Computed values

hexagonal La2O3, vacancy-H pair (V(O)–H(i)), charge -2, spin 3/2, on the O site with 4 La at a mean 2.39 Å, about C3v symmetry, nucleus: H with 4 La at 2.33 to 2.44 Å, part of the defect, 3.63 Å from the atom with the most spin by PBEsol on HSE06 geometries (remark: the ground state is unsure) => isotropic hyperfine constant a of the ¹H nucleus -6.48 MHz, ¹H anisotropic hyperfine constant b (A∥ = a + 2b) 1.71 MHz, Voronoi spin population of the atom 0.291 electrons
polar orthorhombic (Pca21) ZrO2 with Ca on 3.12% of the cation sites and compensating vacancies on 1.56% of the O sites, (111) film at 0% biaxial strain, one quasi-random Zr31CaO63 cell, uniform polarization reversal with the polar and spacer layers swapping roles by DFT-LDA (remark: the same calculation in r2SCAN+rVV10 missed its lab check; real films switch at far lower fields) => intrinsic coercive field from the maximum slope of the switching path, forward 9.4 MV/cm, intrinsic coercive field from max. dE/dP along the path, backward switching 6.8 MV/cm
amorphous mixed oxide of indium, gallium and zinc in the atomic proportions 5:1:3, O atom (bonded to 3 In and 1 Zn; 2.67 Å from the defect) at an O vacancy holding one H (charge -1; as H on metal; the missing O was bonded to 2 In, 1 Ga and 1 Zn; nearest metals Ga at 2.0 Å, In at 2.2 Å, In at 2.2 Å, Zn at 2.3 Å and In at 3.4 Å) by r²SCAN (remark: such values missed their lab check; a learned potential made the glass; it may ionize in a larger cell; metals trap two of the electrons, and in HSE06 such forms are almost never as stable as charge +1) => ¹⁷O quadrupole coupling constant (C_Q) -3.43 MHz, EFG tensor asymmetry 0.68
amorphous Al2O3 with 7.2 OH per nm², reaction O-H* + Ru(EtCp)2 → O-Ru(EtCp)* + EtCpH (Ru(EtCp)2 = bis(ethylcyclopentadienyl)ruthenium) at a full inhibitor layer of acetic acid (bound by AcOH + OH* → C2H3O2* + H2O; 5.4 per nm²), less one molecule per cell,, 1.11 nm² cell by optB88-vdW//r²SCAN+rVV10 (remark: not checked against measurements; from a constrained structure, not a true saddle; one patch of a glass that a learned potential made; the reference layer relaxed to a lower form; the slab has a lower form) => apparent activation energy relative to the separated reactants 1.35 eV, transition-state energy relative to the adsorbed state 2.51 eV, shift of the transition-state energy by the inhibitor, inhibited less uninhibited surface, each at its best site 0.81 eV
pristine monoclinic HfO2(-111), one impact of a neutral 25 eV Ar atom, incident along the normal, on a line that passes 0.83 Å from O 1.0 Å below the top and 1.46 Å from Hf 1.5 Å below the top, slab at 0 K, at the moment of the greatest force on the projectile by RPBE on r²SCAN geometries (remark: not checked against measurements; one trajectory, not a mean) => P.E. w.r.t. the resting slab and a non-interacting projectile 14.91 eV
4H-SiC, vanadium substituting for Si, on the quasi-cubic site of Si, net spin 1 μB at charge 0 and 2 μB at charge -1 by r²SCAN (remark: this method missed its lab check) => E(0/1-) - E_VBM 1.76 eV, E_CBM - E(0/1-) 0.85 eV
reaction MoH2(EtCp)2(g) + 4 chd(g) → Mo(s) + 4 C6H6(g) + 7 C2H4(g), chd: 1,3-cyclohexadiene by r²SCAN+rVV10//rev-vdW-DF2 (remark: this method missed its lab check, putting depositions too far uphill) => electronic energy change of the reaction, ΔE 2.10 eV, Δ_rG at 200 °C, p_i = 1 bar for every gas -2.80 eV, Δ_rG at 300 °C, p_i = 1 bar for every gas -3.75 eV, Δ_rG at 400 °C, p_i = 1 bar for every gas -4.69 eV
gaseous GeCl3(NCO), name: trichloro(isocyanato)germane by ωB97M-V//ωB97X-D3(BJ) => energy change of the cation on relaxation from the neutral geometry -0.53 eV, ΔE for anion relaxation from the neutral equilibrium structure -1.46 eV
hydrolytic Si–N scission by H3O⁺(aq) in SiH2(NH2)-NHSiH3 (H-rich nitride/polysilazane cluster model), 3 further explicit waters, etchant at 1 mol/L, associative path by ωB97M-V/SMD//B3LYP-D4 (remark: this method missed its lab check) => electronic energy change on forming the reactant complex from the isolated reactants -74.7 kJ/mol, electronic energy of INT1 (adduct) relative to the isolated reactants -94.6 kJ/mol, electronic energy of the hydrogen-transfer transition state (TS2) referenced to the infinitely separated reactants -81.5 kJ/mol, relative electronic energy of the second intermediate (adduct, separated reactants set to zero) -82.2 kJ/mol, electronic energy of the hydrogen-transfer transition state (TS3) referenced to the infinitely separated reactants -68.2 kJ/mol, electronic energy of the third intermediate (an adduct) with respect to the isolated reactants -128.7 kJ/mol
interstitial H in amorphous In-Zn-O with an In/Zn atomic ratio of 5/1, charge -1, as a hydroxyl whose O is bonded to Zn at 2.07 Å, In at 2.14 Å, with the next O 1.79 Å from H by r²SCAN (remark: a learned potential made the glass; this method's wavenumbers just missed their lab check) => harmonic ν(O-H) 3147 cm^-1, O–H bond length 0.994 Å, net charge on H by Bader partitioning 0.61 e
tetragonal (P4mm) PbTiO3(001) sandwiched between short-circuited Pt(001) electrodes, 17 cation planes thick, ending in TiO2, fcc Pt strained to fit the film, abrupt single-domain model, with Zr in place of all the outermost cations at its top interface, polarized away from the top interface by LDA on r²SCAN+rVV10 geometries (remark: not checked against measurements) => out-of-plane internal field E_int in the film (positive if parallel to the polarization) -0.1 MV/cm
Hf0.5Zr0.5O2 (Pca2₁) doped with Si at 6.25% of the cation sublattice, stress-free, one quasi-random Hf15Zr15Si2O64 cell, single domain, axis 1 the long one and 3 along the polarization as counted from fluorite by r²SCAN (remark: not checked against measurements) => C44 80 GPa, C55 3 GPa, C66 87 GPa
La,Al-codoped polar orthorhombic (Pca2_1) HfO2 with La on 3.12% and Al on 3.12% of the cation sites and compensating vacancies on 1.56% of the O sites, stress-free, one quasi-random Hf30LaAlO63 cell by r²SCAN+rVV10 => density 10.223 g/cm3, effective polar phonon frequency ω_eff 305 cm^-1
a-SiO2 surface at a coverage of 4.1 OH/nm², band of the skeletal bend at CH bonded to two C and Hf (the lower in wavenumber of 2 such; 2 modes per cell) at the reacting site before the step O-H* + O-Hf(C5H5)(NMe2)2* → (O)2Hf(C5H5)(NMe2)* + HNMe2 (earlier: HfCp(NMe2)3 binds at O-H and loses NMe2 as HNMe2), 1.5 nm² cell by r²SCAN+rVV10 (remark: such values missed their lab check in r2SCAN+rVV10; one small patch, and a learned potential made the glass) => intensity-weighted centroid of the harmonic frequencies 631 cm^-1, harmonic wavenumber ν̃ of the deuterated analogue (D instead of H) 554 cm^-1
single gas-phase pair of neutral Zn and Cs atoms, lowest electronic state found, spin-unrestricted by scalar-relativistic r²SCAN => net number of unpaired electrons at 3.5 Å 1, net number of unpaired electrons at 3.75 Å 1
ScAuSi (scandium gold silicide) [P-6m2, #187], r2SCAN structure by LAK + Boltzmann transport with a constant relaxation time (remark: the same calculation in r2SCAN missed its lab check on Hall coefficients for a constant mean free path; a component's sign depends on the scattering that is assumed) => ordinary R_H (B ∥ a, B → 0, 295 K) 76.9 ×10⁻¹⁰ m³/C, normal Hall coefficient at 295 K in a weak magnetic field parallel to c (negative for n-type conduction) 182 ×10⁻¹⁰ m³/C, direction-averaged initial slope dρ_H/dB of the ordinary Hall resistivity at 295 K (negative if electron-like) 112 ×10⁻¹⁰ m³/C
MoSi2 (molybdenum silicide) [I4/mmm, #139], vacancy-assisted Li migration, on Si's site, paired with a vacancy of Si by RPBE on r²SCAN geometries (remark: the same calculation in r2SCAN missed its lab check; may not be converged with the cell's size) => activation energy for diffusion with a frozen-in vacancy concentration 0.95 eV
perovskite SrSnO3, (110) film at 0% biaxial strain, space group Pnma, pseudocubic axes a ≤ b by PBEsol on r²SCAN+rVV10 geometries (remark: not checked against measurements; functionals give different space groups) => avg. O Born effective charge (BEC, aa component) -2.26 e, average Born effective charge of O along the b axis -2.28 e, mean oxygen Born dynamical charge along c -2.27 e
oxygen-deficient antipolar Pbca ZrO2 with cation fractions of 6.25% Y and 3.12% Ce compensated by vacancies at 1.56% of the oxygen positions, stress-free, one quasi-random Zr29Y2CeO63 cell by DFT-LDA (remark: not checked against measurements) => energy relative to the polar orthorhombic Pca2_1 phase -4.3 meV per formula unit
CuAu-type In0.5Ga0.5As, Pt substituting for Ga (Pt(Ga)), net spin 1 μB at charge 0 and 0 μB at charge -1 by HSE06 + one-dimensional multiphonon theory (remark: other routes probably dominate; such values missed their lab check badly, and real capture can be far faster) => electron capture cross-section σ_n at 300 K via direct multiphonon emission, defect charge q = 0 before capture 5.2e-21 cm², electron capture cross-section σ_n at 150 K via direct multiphonon emission, defect charge q = 0 before capture 1e-20 cm², electron capture cross-section σ_n at 450 K via direct multiphonon emission, defect charge q = 0 before capture 3.5e-21 cm², C_n (300 K, direct multiphonon capture, defect charge q = 0 before capture) 3.1e-13 cm³/s, thermal activation energy of σ_n near 300 K, electron capture at q = 0 -0.02 eV
the reactant complex of the gas-phase reaction SiCl(CH3)3 + Si(OOH)(OSiH3)3 → Si(CH3)3(OOSi(OSiH3)3) + HCl, singlet; second reactant: a molecular model of a hydroperoxide; surface modeled: silica by ωB97X-D3(BJ) => H–Cl distance (bond formed in the reaction) 2.35 Å, Mayer bond order of the H–Cl bond formed in the reaction 0.08
bare W(110), tetrakis(dimethylamido)hafnium adsorbed on a full inhibitor layer of acetic acid (bound by AcOH → C2H3O2* + ½ H2; 7.4 per nm²), less one molecule per cell,, 1.48 nm² cell, gas at 10 Pa by transition-state theory on optB88-vdW//r²SCAN+rVV10 (remark: not checked against measurements; with estimated vibrations) => base-10 logarithm of the equilibrium fractional coverage of the intact adsorbate at 250 °C, without reactions -9.3
adsorbed layer of Cl atoms on Al-terminated Al3Ti(110), 1.4 nm² cell by rev-vdW-DF2 => φ (coverage 0.7 nm⁻²) 4.43 eV, mean net charge per adsorbate from Bader analysis, coverage 0.7 per nm² -0.88 e, φ (coverage 2.9 nm⁻²) 4.71 eV, mean net charge per adsorbate from Bader analysis, coverage 2.9 per nm² -0.87 e, φ (coverage 4.3 nm⁻²) 4.88 eV, mean net charge per adsorbate from Bader analysis, coverage 4.3 per nm² -0.86 e
a-InGaZnO4 with OH coverage of 6.9 nm⁻², Ga atom (bonded to 3 C, and to O of the surface) of intact adsorbed GaMe3, coverage 0.86 per nm² by r²SCAN+rVV10 (remark: one small patch, and a learned potential made the glass; the surface is metastable, as it has a lower form; at best metastable, as a reacted form is lower) => min. Ga-C bond distance 1.97 Å, maximum bond distance r_max(Ga–C) 2.00 Å, bond length between adsorbate Ga and surface O 2.06 Å, height relative to the topmost heavy atom of the surface before adsorption 1.7 Å